With transition-state theory on PBEsol with r²SCAN+rVV10's prefactor, we obtain for a lone W adatom on the Ru-alloyed Ta(110) surface, with Ru in 25% of top-layer sites (remark: not checked against measurements; the added element's arrangement is assumed; the prefactor is assumed, and may be tenfold off) a kex per path, adatom ↔ surface atom (T = 25 °C) of 4.2e-07 s⁻¹, a kex per path, adatom ↔ surface atom (T = 100 °C) of 0.0027 s⁻¹, a kex per path, adatom ↔ surface atom (T = 250 °C) of 59 s⁻¹ and a kex per path, adatom ↔ surface atom (T = 400 °C) of 15000 s⁻¹. Calculations on a cobalt adatom on aluminum (111) with transition-state theory on RPBE with r²SCAN+rVV10's prefactor (remark: the same calculation in r2SCAN+rVV10 missed its lab check on barriers; the adatom is metastable, as it's lower once it enters or rearranges the surface; functionals disagree on its spin; the prefactor is assumed, and may be tenfold off; only a scale, as the barrier is under 3 kT) yield a kex per path, adatom ↔ surface atom (T = 250 °C) of 2.1e+11 s⁻¹ and a kex per path, adatom ↔ surface atom (T = 400 °C) of 3.9e+11 s⁻¹. With transition-state theory on RPBE with r²SCAN+rVV10's prefactor, we obtain for a single Ti adatom on Cu(110) under 1.5% of biaxial compression (remark: not checked against measurements; the prefactor is assumed, and may be tenfold off) a kex per path, adatom ↔ surface atom (T = 25 °C) of 9e+09 s⁻¹, a kex per path, adatom ↔ surface atom (T = 100 °C) of 2.8e+10 s⁻¹ and a kex per path, adatom ↔ surface atom (T = 250 °C) of 1e+11 s⁻¹.